Relaxed structures from a DFT study of Ca on Al's site at the threading edge (a-type) dislocation in AlN (P63mc)

They can include metastable forms and reference structures, such as a clean host or a free molecule. Learned potentials proposed many of the starting structures, and made any amorphous part.

The defect in the dipole's cell (Al339CaN340, charge -1), relaxed in r2SCAN:
680
Lattice="26.4386 0 -0.0002 1.6211 26.9622 -0.0001 0 0 9.9566" pbc="T T T"
Al 22.193 16.133 0.089
Al 23.461 19.043 0.122
Al 20.938 19.077 0.116
N 8.982 9.062 1.825
N 19.344 16.482 1.845
N 25.045 16.455 1.845
N 18.914 0.217 1.899
N 22.188 0.188 1.898
N 25.484 0.268 1.898
N 2.369 0.42 1.898
N 15.615 0.353 1.9
N 12.294 0.543 1.9
N 5.696 0.585 1.899
N 8.995 0.649 1.901
N 20.567 2.834 1.896
N 23.811 2.845 1.896
N 0.645 2.939 1.898
N 17.317 2.909 1.898
N 3.96 3.101 1.9
N 14.026 3.066 1.901
N 7.322 3.301 1.903
N 10.675 3.283 1.903
N 19.002 5.519 1.895
N 22.189 5.481 1.893
N 25.384 5.526 1.895
N 15.795 5.636 1.9
N 2.172 5.651 1.9
N 12.521 5.848 1.908
N 5.465 5.869 1.909
N 8.983 6.247 1.935
N 20.657 8.178 1.885
N 23.728 8.178 1.885
N 17.609 8.278 1.886
N 26.784 8.278 1.886
N 3.338 8.476 1.883
N 14.623 8.468 1.884
N 11.751 8.743 1.861
N 6.208 8.762 1.86
N 19.206 10.938 1.877
N 22.193 10.866 1.875
N 25.182 10.931 1.877
N 1.683 11.139 1.88
N 16.271 11.144 1.88
N 4.588 11.386 1.875
N 13.368 11.38 1.875
N 7.485 11.628 1.861
N 10.477 11.624 1.862
N 20.712 13.577 1.852
N 23.674 13.568 1.852
N 17.812 13.821 1.876
N 26.578 13.804 1.876
N 3.052 14.042 1.878
N 14.9 14.048 1.878
N 5.982 14.248 1.874
N 11.973 14.248 1.874
N 8.979 14.318 1.872
N 22.193 16.158 1.938
N 1.508 16.702 1.876
N 16.439 16.721 1.876
N 4.457 16.892 1.877
N 13.493 16.9 1.877
N 7.464 16.99 1.878
N 10.49 16.993 1.878
N 26.299 19.345 1.856
N 18.078 19.375 1.856
N 2.835 19.523 1.876
N 15.103 19.546 1.876
N 5.889 19.634 1.882
N 12.058 19.647 1.882
N 8.975 19.678 1.883
N 20.38 21.885 1.88
N 23.939 21.858 1.885
N 27.312 22.046 1.89
N 17.032 22.092 1.891
N 4.149 22.209 1.889
N 13.781 22.248 1.89
N 7.373 22.303 1.89
N 10.574 22.318 1.89
N 22.166 24.488 1.902
N 18.834 24.605 1.9
N 25.498 24.553 1.9
N 2.396 24.716 1.895
N 15.512 24.795 1.896
N 5.704 24.872 1.895
N 12.231 24.929 1.896
N 8.975 24.955 1.895
N 20.892 19.19 1.976
N 23.503 19.169 1.979
Al 22.19 17.943 2.43
Al 22.196 20.681 2.422
Al 18.642 21.115 2.442
Al 25.697 21.075 2.442
Al 18.929 2.019 2.476
Al 22.188 1.988 2.476
Al 25.462 2.063 2.477
Al 2.33 2.213 2.477
Al 15.646 2.154 2.477
Al 12.322 2.35 2.477
Al 5.668 2.39 2.477
Al 8.996 2.465 2.477
Al 20.588 4.629 2.479
Al 23.794 4.639 2.479
Al 0.583 4.731 2.481
Al 17.376 4.704 2.48
Al 3.857 4.89 2.483
Al 14.123 4.859 2.482
Al 7.221 5.097 2.5
Al 10.783 5.075 2.504
Al 19.102 7.314 2.483
Al 22.192 7.276 2.482
Al 25.286 7.32 2.483
Al 1.914 7.442 2.486
Al 16.046 7.43 2.485
Al 4.904 7.635 2.488
Al 13.061 7.619 2.487
Al 7.721 7.94 2.496
Al 10.232 7.923 2.494
Al 20.68 9.97 2.48
Al 23.705 9.969 2.48
Al 17.681 10.075 2.482
Al 26.71 10.074 2.482
Al 3.217 10.276 2.481
Al 14.74 10.271 2.48
Al 6.116 10.538 2.478
Al 11.842 10.524 2.477
Al 8.98 10.763 2.476
Al 22.191 12.649 2.473
Al 19.207 12.724 2.475
Al 25.179 12.716 2.476
Al 1.663 12.939 2.478
Al 16.29 12.947 2.478
Al 4.576 13.176 2.478
Al 13.379 13.173 2.478
Al 7.496 13.381 2.48
Al 10.462 13.378 2.48
Al 20.678 15.336 2.479
Al 23.703 15.325 2.48
Al 17.826 15.621 2.471
Al 26.563 15.601 2.472
Al 3.035 15.837 2.477
Al 14.916 15.846 2.477
Al 5.983 16.024 2.479
Al 11.97 16.026 2.479
Al 8.978 16.09 2.479
Al 24.972 18.227 2.492
Al 19.413 18.261 2.489
Al 1.398 18.5 2.468
Al 16.543 18.522 2.467
Al 4.389 18.678 2.475
Al 13.556 18.688 2.475
Al 7.442 18.773 2.476
Al 10.51 18.776 2.476
Al 2.561 21.294 2.463
Al 15.36 21.322 2.464
Al 5.785 21.417 2.47
Al 12.158 21.431 2.471
Al 8.976 21.463 2.472
Al 23.842 23.643 2.461
Al 20.481 23.666 2.461
Al 27.202 23.828 2.466
Al 17.134 23.88 2.467
Al 4.082 23.993 2.47
Al 13.844 24.037 2.471
Al 7.355 24.093 2.472
Al 10.597 24.109 2.473
Al 22.167 26.3 2.472
Al 18.864 26.407 2.472
Al 25.469 26.353 2.472
Al 2.356 26.506 2.473
Al 15.544 26.594 2.473
Al 5.681 26.666 2.473
Al 12.247 26.73 2.473
Al 8.976 26.755 2.474
N 7.691 7.846 4.348
N 10.264 7.834 4.348
N 8.979 10.732 4.334
N 20.65 15.299 4.329
N 23.729 15.289 4.328
N 22.187 17.88 4.331
N 18.927 2.043 4.387
N 22.19 2.013 4.386
N 25.465 2.09 4.386
N 2.334 2.243 4.388
N 15.641 2.18 4.389
N 5.673 2.418 4.392
N 12.315 2.377 4.393
N 8.995 2.489 4.393
N 20.589 4.643 4.382
N 0.581 4.749 4.384
N 17.378 4.719 4.385
N 23.795 4.655 4.382
N 3.853 4.911 4.389
N 14.125 4.878 4.39
N 7.234 5.127 4.397
N 10.761 5.11 4.397
N 19.105 7.31 4.374
N 22.192 7.275 4.374
N 25.283 7.318 4.374
N 1.902 7.432 4.372
N 16.058 7.418 4.373
N 4.873 7.608 4.367
N 13.09 7.591 4.368
N 20.676 9.956 4.367
N 23.708 9.956 4.367
N 17.671 10.054 4.368
N 26.72 10.055 4.368
N 14.732 10.247 4.37
N 3.225 10.253 4.369
N 6.121 10.508 4.359
N 11.836 10.494 4.36
N 22.19 12.626 4.358
N 19.187 12.695 4.358
N 25.198 12.688 4.358
N 1.683 12.912 4.368
N 16.27 12.919 4.368
N 13.362 13.149 4.366
N 4.592 13.153 4.366
N 7.504 13.36 4.356
N 10.453 13.357 4.357
N 17.801 15.587 4.363
N 26.588 15.566 4.363
N 3.051 15.817 4.367
N 14.9 15.824 4.367
N 5.993 16.01 4.366
N 11.96 16.01 4.366
N 8.977 16.078 4.365
N 19.396 18.205 4.352
N 24.989 18.168 4.354
N 1.4 18.484 4.361
N 16.539 18.504 4.361
N 4.392 18.672 4.371
N 13.553 18.68 4.37
N 7.443 18.771 4.372
N 10.508 18.773 4.372
N 22.179 20.786 4.407
N 18.635 21.125 4.385
N 25.702 21.089 4.387
N 2.559 21.307 4.383
N 15.362 21.331 4.382
N 5.785 21.429 4.38
N 12.159 21.441 4.38
N 8.976 21.474 4.379
N 20.48 23.699 4.384
N 23.842 23.674 4.385
N 17.129 23.91 4.384
N 27.206 23.861 4.383
N 4.086 24.021 4.383
N 7.357 24.115 4.383
N 10.596 24.129 4.383
N 13.84 24.06 4.383
N 22.166 26.33 4.388
N 18.86 26.437 4.388
N 25.471 26.384 4.387
N 2.361 26.54 4.386
N 15.537 26.624 4.388
N 5.687 26.696 4.387
N 8.978 26.78 4.387
N 12.243 26.755 4.388
Al 5.45 5.877 4.942
Al 12.534 5.854 4.943
Al 8.98 6.302 4.865
Al 8.981 9.003 4.946
Al 22.192 16.131 4.906
Al 23.463 19.025 4.946
Al 20.934 19.064 4.935
Al 18.912 0.237 4.963
Al 22.188 0.209 4.963
Al 25.484 0.292 4.963
Al 2.37 0.448 4.963
Al 15.614 0.375 4.962
Al 5.697 0.609 4.962
Al 12.293 0.564 4.961
Al 8.995 0.668 4.961
Al 17.317 2.927 4.963
Al 20.567 2.852 4.964
Al 23.811 2.865 4.964
Al 0.644 2.963 4.963
Al 3.959 3.126 4.961
Al 14.026 3.087 4.961
Al 7.322 3.325 4.955
Al 10.674 3.307 4.955
Al 19.007 5.528 4.964
Al 22.19 5.493 4.965
Al 25.38 5.538 4.963
Al 15.806 5.644 4.96
Al 2.161 5.662 4.959
Al 20.658 8.178 4.968
Al 23.727 8.178 4.968
Al 17.612 8.271 4.968
Al 26.78 8.274 4.968
Al 3.33 8.46 4.968
Al 14.631 8.451 4.968
Al 6.211 8.726 4.96
Al 11.749 8.708 4.959
Al 19.199 10.926 4.968
Al 22.192 10.858 4.967
Al 25.189 10.921 4.968
Al 1.692 11.121 4.968
Al 16.262 11.125 4.967
Al 4.598 11.365 4.966
Al 13.358 11.358 4.966
Al 7.495 11.6 4.965
Al 10.466 11.596 4.965
Al 20.705 13.563 4.976
Al 23.678 13.556 4.978
Al 17.801 13.797 4.962
Al 26.588 13.78 4.964
Al 3.063 14.023 4.966
Al 14.889 14.028 4.965
Al 5.994 14.23 4.967
Al 11.962 14.229 4.967
Al 8.979 14.303 4.966
Al 19.343 16.439 4.973
Al 25.047 16.409 4.976
Al 1.509 16.687 4.962
Al 16.438 16.704 4.961
Al 4.461 16.879 4.969
Al 13.489 16.886 4.968
Al 7.465 16.982 4.969
Al 10.489 16.984 4.969
Al 26.263 19.324 4.977
Al 18.112 19.355 4.974
Al 2.817 19.514 4.969
Al 15.12 19.536 4.968
Al 5.882 19.634 4.968
Al 12.064 19.645 4.968
Al 8.976 19.679 4.968
Al 20.391 21.892 5.008
Al 23.922 21.862 4.998
Al 17.044 22.108 4.963
Al 27.299 22.066 4.964
Al 4.142 22.225 4.965
Al 7.371 22.317 4.965
Al 10.577 22.33 4.965
Al 13.789 22.26 4.964
Al 22.164 24.504 4.96
Al 18.839 24.621 4.963
Al 25.491 24.572 4.963
Al 2.393 24.742 4.963
Al 15.514 24.814 4.962
Al 5.703 24.895 4.964
Al 12.232 24.946 4.963
Al 8.976 24.973 4.963
N 22.194 15.877 6.681
N 20.807 19.349 6.726
N 23.586 19.318 6.736
N 11.751 8.743 6.839
N 6.208 8.762 6.838
N 8.982 9.062 6.804
N 7.485 11.628 6.84
N 10.477 11.624 6.84
N 20.684 13.506 6.847
N 23.701 13.499 6.848
N 18.033 19.393 6.849
N 18.912 0.225 6.877
N 22.19 0.195 6.876
N 25.487 0.272 6.876
N 2.37 0.421 6.876
N 15.611 0.359 6.877
N 12.293 0.544 6.879
N 5.696 0.585 6.878
N 8.994 0.649 6.88
N 20.566 2.836 6.874
N 23.812 2.847 6.874
N 0.647 2.94 6.876
N 17.315 2.91 6.876
N 3.961 3.101 6.878
N 14.024 3.067 6.879
N 7.322 3.301 6.881
N 10.674 3.283 6.882
N 19.001 5.517 6.873
N 22.19 5.48 6.871
N 25.386 5.524 6.873
N 2.174 5.649 6.878
N 15.793 5.635 6.878
N 12.52 5.849 6.887
N 5.466 5.869 6.887
N 8.983 6.247 6.913
N 20.656 8.171 6.863
N 23.729 8.171 6.863
N 17.605 8.271 6.864
N 26.788 8.271 6.864
N 3.339 8.475 6.862
N 14.622 8.468 6.862
N 22.193 10.843 6.851
N 19.195 10.916 6.854
N 25.193 10.91 6.854
N 1.685 11.139 6.86
N 16.27 11.144 6.86
N 4.589 11.386 6.853
N 13.367 11.38 6.853
N 17.811 13.823 6.855
N 26.58 13.805 6.855
N 3.055 14.042 6.855
N 14.897 14.048 6.855
N 5.983 14.247 6.852
N 11.973 14.248 6.852
N 8.979 14.318 6.85
N 19.376 16.493 6.863
N 25.017 16.462 6.862
N 1.505 16.7 6.852
N 16.443 16.72 6.851
N 4.457 16.891 6.857
N 13.493 16.9 6.857
N 7.464 16.99 6.857
N 10.49 16.993 6.857
N 26.341 19.358 6.85
N 2.844 19.522 6.856
N 15.093 19.545 6.857
N 5.892 19.634 6.86
N 12.055 19.647 6.86
N 8.975 19.678 6.861
N 23.937 21.921 6.887
N 20.368 21.954 6.886
N 17.031 22.101 6.869
N 27.308 22.052 6.869
N 4.148 22.209 6.869
N 13.781 22.249 6.869
N 7.373 22.304 6.869
N 10.574 22.319 6.869
N 22.164 24.515 6.877
N 18.828 24.625 6.878
N 25.501 24.569 6.878
N 2.397 24.718 6.874
N 15.51 24.798 6.875
N 5.704 24.872 6.873
N 12.231 24.929 6.874
N 8.975 24.955 6.874
Al 22.2 20.666 7.298
Al 22.191 12.62 7.448
Al 20.702 15.275 7.428
Al 23.68 15.266 7.431
Al 19.433 18.336 7.401
Al 24.95 18.292 7.407
Al 18.659 21.126 7.407
Al 25.672 21.079 7.404
Al 2.556 21.293 7.439
Al 15.364 21.322 7.44
Al 5.784 21.417 7.448
Al 12.158 21.432 7.449
Al 20.479 23.711 7.444
Al 23.839 23.684 7.445
Al 27.2 23.832 7.444
Al 17.135 23.886 7.444
Al 4.081 23.993 7.448
Al 13.844 24.038 7.449
Al 22.167 26.316 7.449
Al 18.928 2.024 7.455
Al 22.189 1.993 7.455
Al 25.464 2.066 7.455
Al 2.331 2.213 7.456
Al 15.644 2.157 7.455
Al 5.669 2.389 7.456
Al 12.321 2.351 7.456
Al 8.996 2.465 7.455
Al 20.587 4.63 7.457
Al 23.795 4.64 7.458
Al 0.584 4.731 7.459
Al 17.374 4.705 7.458
Al 3.857 4.889 7.461
Al 14.122 4.86 7.461
Al 7.221 5.097 7.478
Al 10.782 5.075 7.482
Al 19.1 7.311 7.461
Al 22.192 7.273 7.46
Al 25.288 7.317 7.461
Al 1.917 7.439 7.465
Al 16.043 7.428 7.464
Al 4.905 7.635 7.466
Al 13.06 7.619 7.466
Al 7.721 7.939 7.474
Al 10.232 7.923 7.472
Al 20.677 9.961 7.457
Al 23.708 9.96 7.458
Al 17.673 10.064 7.461
Al 26.718 10.063 7.462
Al 3.219 10.276 7.459
Al 14.738 10.272 7.459
Al 6.117 10.538 7.456
Al 11.841 10.524 7.455
Al 8.98 10.763 7.454
Al 19.182 12.694 7.46
Al 25.204 12.686 7.461
Al 1.667 12.942 7.456
Al 16.287 12.951 7.455
Al 4.578 13.176 7.456
Al 13.377 13.173 7.455
Al 7.497 13.381 7.458
Al 10.461 13.378 7.458
Al 17.838 15.63 7.451
Al 26.554 15.607 7.452
Al 3.033 15.836 7.454
Al 14.919 15.845 7.453
Al 5.983 16.024 7.457
Al 11.971 16.025 7.457
Al 8.978 16.09 7.458
Ca 22.176 17.839 7.528
Al 1.411 18.494 7.453
Al 16.529 18.517 7.452
Al 4.393 18.678 7.454
Al 13.551 18.689 7.454
Al 7.443 18.773 7.455
Al 10.509 18.776 7.455
Al 8.976 21.463 7.451
Al 7.354 24.093 7.451
Al 10.597 24.109 7.451
Al 18.859 26.419 7.45
Al 25.473 26.363 7.45
Al 2.357 26.508 7.452
Al 15.543 26.596 7.451
Al 5.681 26.666 7.452
Al 12.247 26.731 7.452
Al 8.976 26.755 7.452
N 4.873 7.609 9.345
N 13.09 7.592 9.346
N 7.691 7.846 9.326
N 10.264 7.834 9.326
N 20.676 9.956 9.346
N 23.709 9.956 9.346
N 17.671 10.055 9.348
N 26.72 10.056 9.348
N 14.733 10.248 9.348
N 3.225 10.254 9.348
N 6.121 10.508 9.337
N 11.836 10.494 9.338
N 8.979 10.732 9.312
N 22.19 12.62 9.334
N 19.183 12.698 9.343
N 25.202 12.691 9.343
N 1.681 12.917 9.346
N 16.273 12.924 9.346
N 13.363 13.149 9.344
N 4.592 13.153 9.344
N 7.504 13.36 9.335
N 10.453 13.357 9.335
N 20.704 15.32 9.319
N 23.677 15.31 9.321
N 17.818 15.598 9.337
N 26.572 15.577 9.337
N 3.045 15.817 9.345
N 14.906 15.824 9.345
N 5.991 16.01 9.344
N 11.962 16.01 9.344
N 8.978 16.078 9.343
N 24.925 18.223 9.298
N 19.462 18.262 9.296
N 1.391 18.478 9.345
N 16.549 18.499 9.345
N 13.557 18.679 9.35
N 18.927 2.046 9.366
N 22.19 2.015 9.365
N 25.465 2.091 9.364
N 2.334 2.243 9.366
N 15.641 2.182 9.367
N 5.673 2.418 9.371
N 12.314 2.378 9.371
N 8.995 2.489 9.371
N 20.589 4.644 9.361
N 0.581 4.749 9.363
N 17.377 4.719 9.363
N 23.795 4.656 9.361
N 3.853 4.911 9.368
N 14.124 4.878 9.368
N 7.234 5.127 9.375
N 10.761 5.11 9.375
N 19.105 7.311 9.353
N 22.192 7.276 9.353
N 25.284 7.319 9.353
N 1.902 7.433 9.351
N 16.058 7.419 9.352
N 4.388 18.671 9.35
N 7.442 18.77 9.351
N 10.509 18.772 9.351
N 22.186 20.722 9.408
N 18.638 21.135 9.358
N 25.695 21.097 9.359
N 2.555 21.306 9.36
N 15.365 21.33 9.359
N 5.784 21.429 9.359
N 12.16 21.441 9.358
N 8.976 21.474 9.358
N 20.482 23.72 9.37
N 23.838 23.691 9.371
N 17.129 23.912 9.363
N 27.205 23.864 9.362
N 4.085 24.02 9.362
N 7.357 24.115 9.361
N 10.596 24.129 9.361
N 13.84 24.06 9.362
N 22.166 26.336 9.369
N 18.858 26.442 9.368
N 25.472 26.388 9.367
N 2.361 26.541 9.365
N 15.536 26.625 9.367
N 5.686 26.696 9.366
N 8.978 26.78 9.366
N 12.243 26.755 9.366
N 22.187 17.872 9.728
Al 8.98 6.302 9.843
Al 18.912 0.24 9.942
Al 22.189 0.212 9.942
Al 25.485 0.294 9.942
Al 2.37 0.449 9.942
Al 15.612 0.377 9.942
Al 5.697 0.609 9.94
Al 12.292 0.564 9.94
Al 8.995 0.668 9.939
Al 17.317 2.928 9.942
Al 20.567 2.853 9.943
Al 23.811 2.866 9.943
Al 0.644 2.963 9.942
Al 3.959 3.126 9.94
Al 14.026 3.087 9.94
Al 7.322 3.325 9.933
Al 10.674 3.308 9.933
Al 19.007 5.529 9.943
Al 22.19 5.493 9.943
Al 25.38 5.539 9.942
Al 15.806 5.645 9.939
Al 2.161 5.663 9.938
Al 5.45 5.877 9.921
Al 12.534 5.854 9.921
Al 20.658 8.178 9.946
Al 23.727 8.179 9.946
Al 17.612 8.272 9.947
Al 26.78 8.274 9.947
Al 3.33 8.461 9.946
Al 14.631 8.452 9.946
Al 6.211 8.727 9.938
Al 11.749 8.708 9.938
Al 8.981 9.003 9.924
Al 19.199 10.927 9.949
Al 22.192 10.857 9.947
Al 25.188 10.922 9.949
Al 1.691 11.124 9.945
Al 16.263 11.128 9.945
Al 4.598 11.365 9.945
Al 13.358 11.358 9.945
Al 7.495 11.601 9.943
Al 10.466 11.596 9.943
Al 20.707 13.565 9.934
Al 23.677 13.557 9.935
Al 17.802 13.805 9.942
Al 26.588 13.789 9.943
Al 3.063 14.023 9.945
Al 14.888 14.028 9.945
Al 5.994 14.23 9.946
Al 11.962 14.229 9.946
Al 8.979 14.303 9.945
Al 25.027 16.438 9.916
Al 19.363 16.467 9.913
Al 1.503 16.683 9.945
Al 16.444 16.7 9.944
Al 4.458 16.878 9.947
Al 13.492 16.885 9.946
Al 7.464 16.982 9.947
Al 10.49 16.984 9.947
Al 26.253 19.328 9.929
Al 18.122 19.358 9.928
Al 2.812 19.514 9.946
Al 15.126 19.535 9.946
Al 5.881 19.633 9.947
Al 12.066 19.644 9.947
Al 8.976 19.679 9.947
Al 20.382 21.911 9.947
Al 23.924 21.876 9.943
Al 17.045 22.11 9.938
Al 27.296 22.067 9.937
Al 4.14 22.224 9.941
Al 7.371 22.317 9.943
Al 10.578 22.33 9.943
Al 13.79 22.259 9.941
Al 22.164 24.515 9.946
Al 18.835 24.627 9.944
Al 25.494 24.576 9.943
Al 2.393 24.743 9.941
Al 15.514 24.815 9.94
Al 5.703 24.894 9.942
Al 12.233 24.946 9.941
Al 8.976 24.973 9.941
